At the rev-vdW-DF2//r2SCAN+rVV10 level, the removal of one surface atom as H2O(g) on OH-terminated a-SiO₂ with 2.8 HF/nm² adsorbed (rearranged structure) (lateral cell area of 1.45 nm²) (remark: not checked against measurements; a rebuilt layer, which a real surface needn't reach; an upper bound; one patch of a glass that a learned potential made) shows a ΔE_removal at the most favorable site found, with any ligands drawn from the surface of 0.48 eV.
At the ωB97M-V//r2SCAN+rVV10 level, the reaction C5H13O3Si* + H2 → C5H14O3Si + H* at a full inhibitor layer of trimethoxy(propyl)silane (bound by Si(nPr)(OMe)3 + H* → SiC5H13O2* + CH4O; 2.5 per nm²) on amorphous HfO2 with 6.7 OH per nm² (1.19 nm² cell) (remark: r2SCAN+rVV10 missed its lab check on layers' densities and losses; a higher saddle may lie on the way; an approximate top, which may be no true saddle; an unconfirmed saddle; one patch of a glass that a learned potential made; the reference surface relaxed to a lower form; the saddle may be that of another motion) shows an Ea from the adsorbed state of 1.73 eV and an ETS − E(separated reactants) of 1.67 eV.
At the DD-r2SCAN level, a substitutional Pt impurity at the Ga site (PtGa) in β-gallia (6-fold O-coordinated Ga site, mean distance 2.00 Å, total magnetic moment 1 μB for q = 0 and 0 μB for q = -1) shows a charge-state transition level (0/-1) referenced to the VBM of 4.81 eV and a charge-state transition level (0/-1) under the CBM of 0.73 eV.
At the CCSD(T)//ωB97X-D3(BJ) level, the gas-phase dissociative ionization e⁻ + GaMe2(nPr) → GaMe(nPr) + CH3⁺ + 2 e⁻ (remark: not checked against measurements) shows an Eth (thermochemical, 0 K) of 13.07 eV.
At the ωB97M-V//ωB97X-D3(BJ) level, gaseous CoCp(CNMe) (name: (cyclopentadienyl)(methyl isocyanide)cobalt) shows a cation energy change on optimisation from the neutral molecule's geometry of -0.19 eV.
According to r2SCAN + T-matrix and Boltzmann transport, a substitutional Be impurity at the Ga site (BeGa) in indium gallium zinc oxide (ZnInGaO₄) (space group R3m, rhombohedral) (ordered structure, -1 charge state, defect concentration 1×10²⁰ cm⁻³, electron-phonon scattering neglected) (remark: this method missed its lab check on dopants that give free carriers; the defect's scattering is probably a little low; the real, disordered material conducts heat much less well) has a phonon thermal conductivity normal to the c-axis at room temperature of 22.8 W/(m K) and a lattice contribution to the thermal conductivity in the c direction at room temperature of 17.8 W/(m K).
At the hybrid DFT (HSE06) level, a vacant Ti site (VTi) in rutile titania (space group P4₂/mnm, tetragonal) (charge -3, spin 1/2, about C1 symmetry, nucleus: O with 3 Ti at 1.93 to 2.01 Å, 2.66 Å from the atom with the most spin) (remark: this charge is never the stable one; the sign means little, as η is near 1) shows a ¹⁷O quadrupole coupling constant of 1.62 MHz and an asymmetry parameter η of 0.93.
At the ωB97M-V//PBE0-D3(BJ) level, the gas-phase reaction GaCp3 → GaCp2 + Cp (remark: not checked against measurements; a species has a lower, rearranged form) shows a BDE_298 of 246.7 kJ/mol, a ΔG (298 K, 1 bar) of 182 kJ/mol, a ΔG (500 K, 1 bar) of 137 kJ/mol and a ΔG (700 K, 1 bar) of 93 kJ/mol.
At the ωB97X-D3(BJ) level, gaseous Mn(EtCp)⁻ (sextet, anion of: (ethylcyclopentadienyl)manganese) shows a shortest distance from the central manganese atom to a ligand carbon atom of 2.750 angstrom and a maximum Mn–C distance (central atom to ligand) of 2.768 angstrom.
At the hybrid DFT (HSE06) level, interstitial H near the interface of Al2O3 on GaN(0001) (2.5 Å into the GaN from interface 1, the Ga face, (0001), of GaN against Al2O3, bonded to 1 N at charge +1, bonded to 2 Ga at charge -1) (remark: one site in one model; its depth differs with its charge; this method missed its lab check) shows a Fermi level position above the GaN VBM where the stable charge state changes between +1 and -1 of 3.05 eV, an E_CBM(GaN) − ε(+1/-1) of 0.16 eV, a defect level (+1/-1) above EV of a-Al₂O₃ of 3.45 eV and a CTL (+1/-1) depth below the a-Al₂O₃ CBM of 1.99 eV.
At the PW6B95-D3(BJ)//ωB97X-D3(BJ) level, the abstraction PtCl₂(CO)₂(g) + CH₃(g) → PtCl(CO)₂(g) + CH₃Cl(g) (remark: the same calculation in ωB97M-V missed its lab check on activation energies; strong spin-orbit coupling is left out) shows a ΔH‡(298 K) relative to separated reactants on the doublet surface of 39.2 kJ/mol.
According to harmonic transition-state theory on RPBE//rev-vdW-DF2, the reaction HfHCl* → HfCl* + H* on Hf/N-terminated HfN(100) (remark: the program warned about an electronic state) has a log10 of the site-normalized backward rate constant in s⁻¹ at unit coverages, 300 °C of 8.8.
According to DFT (r2SCAN), W on Al's site in wurtzite AlN (space group P63mc) (in its lowest form at each charge) (remark: not checked against measurements) has a relaxation volume ΔV_rel of the +3 charge state, Fermi energy at the valence band edge of 7.5 Å³, a defect relaxation volume in charge state +3 at EF = E_CBM of 27.8 Å³, a gradient of formation energy against tensile biaxial strain, (001) plane, charge +3, p-type limit (EF at VBM) of 97 meV/% and a slope of defect formation energy vs. tensile strain, uniaxial stress along [100], charge +3, Fermi level at the valence band edge of 35 meV/%.
According to rev-vdW-DF2, atomic Cl/Ir(111), clean surface (coverage of 0.98 × 10¹⁴ cm⁻²) (remark: the same calculation in r2SCAN+rVV10 missed its lab check) has an adsorption energy E_ads (negative = exothermic) of -3.14 eV and an adsorption energy referenced to half a gas-phase Cl₂ molecule of -1.73 eV.
According to r2SCAN+rVV10, one N2 molecule in silicon oxycarbide (amorphous, 9 at% C, 0 at% H, model formula Si₄₂C₁₀O₆₄) (saddle-point configuration at one model cell's migration bottleneck, inside a ring containing 10 Si, 1 C and 9 O, centre 2.35 Å from the nearest atom of the guest-free glass, minimum guest–host distance 2.56 Å (N–O)) (remark: the glass is a bond-switching model; for the intact gas, which may also react with the glass) has a maximum guest harmonic frequency in the frozen-host approximation of 2480 1/cm, a 2nd highest guest harmonic frequency in the frozen-host approximation of 290 1/cm, a harmonic wavenumber ν̃ of the 3rd highest guest mode in a rigid glass matrix of 240 1/cm, a rigid-host harmonic frequency ω of guest mode 4 (in descending order of frequency) of 140 1/cm and a rigid-host harmonic frequency ω of guest mode 5 (in descending order of frequency) of 120 1/cm.
At the rev-vdW-DF2 level, the reaction cyclo[CH2CH2CHCHCH]* → CpH* + H* on Mo(110) shows a r(C···H) of the scissile bond in the transition structure of 1.50 angstrom, a ν‡ (magnitude of the imaginary frequency, fixed slab) of 807 1/cm, a q_Bader(ads) at the TS of -1.02 e and a ZPE correction to the forward barrier of -0.12 eV.
According to DFT (r2SCAN), the As-H pair (As_N–Hᵢ) in wurtzite gallium(III) nitride (charge -1, atom: As with 4 Ga at 2.26 to 2.30 Å, part of the defect) has a ground-state partial charge on arsenic from Bader analysis of -0.94 e.
At the B3LYP-D4/C-PCM with no outer waters level, [In(C₅H₅N)(H₂O)₅]³⁺(aq) (octahedral, singlet, ligand bound by 1 ring N; ligand, in any protonation state: pyridine) shows an In–N(ring) distance of 2.192 angstrom, a length of the shortest In–OH₂ bond of 2.214 angstrom and a longest In–O(aqua) distance of 2.221 angstrom.
At the DFT (r2SCAN) level, an O atom (bonded to 2 In and 2 Zn; to 3 In and 1 Zn without the defect; 2.93 Å from the defect) at an O vacancy holding two H (charge 0; as two H on metals; the missing O was bonded to 4 In and 1 Zn; nearest metals Zn at 1.7 Å, In at 2.4 Å, In at 2.6 Å, In at 2.7 Å and In at 2.7 Å) in a-InZnO (In:Zn = 5:1) (remark: such values missed their lab check; a learned potential made the glass) shows a ¹⁷O quadrupolar coupling constant C_Q of -1.90 MHz and an electric field gradient asymmetry parameter of 0.78.
At the ωB97M-V//r2SCAN+rVV10 level, AlMe2Cl adsorbed on fluorinated hexagonal La2O3(0001), with 15.0 F per nm² (coverage 0.83 per nm², intact) (remark: not checked against measurements; one of several forms of this termination; counts from the monomer, though the vapour can be largely dimers; the surface is metastable, as it has a lower form) shows an adsorption energy E_ads (negative = exothermic) of -1.75 eV.
According to DFT (PBEsol), a substitutional Zn impurity at the Al site (ZnAl) in L12 scandium trialuminide (remark: not checked against measurements) has a change in defect formation energy at -1.5% volumetric strain under hydrostatic deformation of -13 meV, a change in defect formation energy at +1.5% volumetric strain under hydrostatic deformation of 13 meV, a formation energy shift under -2% in-plane biaxial strain on (001), energetically preferred orientation of -35 meV, a formation energy shift under +2% in-plane biaxial strain on (001), energetically preferred orientation of 18 meV, a strain-induced shift in formation energy for the lowest-energy defect orientation, uniaxial stress along [100], -1% strain of -10 meV and a strain-induced shift in formation energy for the lowest-energy defect orientation, uniaxial stress along [100], +1% strain of 4 meV.
According to transition-state theory on r2SCAN+rVV10, one CO2 molecule on free-standing monolayer h-BN with a ten-atom hole (two fused rings) whose 8 rim atoms each carry one H (the relaxed defect's two sides differ, and one is called the upper) (remark: not checked against measurements; rough, by a factor of ten or more; no tunnelling) has a log10 of the permeation rate per pore in s⁻¹ from the gas at 1 bar and 25 °C of 4.8, a common logarithm of the kinetic prefactor in s⁻¹ for transmission through one opening from gas at 1 bar and 25 °C of 5.2, a log10 of the permeation rate per pore in s⁻¹ from the gas at 1 bar and 400 °C of 5.5 and a common logarithm of the kinetic prefactor in s⁻¹ for transmission through one opening from gas at 1 bar and 400 °C of 5.7.
At the RPBE//r2SCAN+rVV10 level, the reaction S(surface) + 2 H2O(g) → 2 O(surface) + H2S(g) + H2(g) on single-layer MoS₂ after substitution of 2 O for each of 8.6 S atoms per nm² (lateral cell area of 1.40 nm²) (remark: not checked against measurements; a rebuilt layer, which a real surface needn't reach) shows a mean reaction energy between zero coverage and this coverage of 2.65 eV and a mean energy of reaction for raising the coverage from 5.7 per nm² to this value of 2.77 eV.
According to HSE06 on r2SCAN geometries, an H atom (neighbours Ga at 1.67 Å (which has 4 O), In at 2.08 Å (5 O); nearest O at 2.50 and 2.55 Å) at an O vacancy holding one H (charge -1; as H on metal; the missing O was bonded to 1 In and 3 Ga; nearest metals Ga at 1.5 Å, Ga at 2.1 Å, Ga at 2.1 Å, In at 2.3 Å and In at 3.5 Å) in a-InGaO (In:Ga = 1:5) (remark: such values missed their lab check, which had only other elements; a learned potential made the glass; metals trap two of the electrons, and in HSE06 such forms are almost never as stable as charge +1) has a ²H QCC (C_Q) of 0.077 MHz and an electric field gradient asymmetry parameter of 0.02.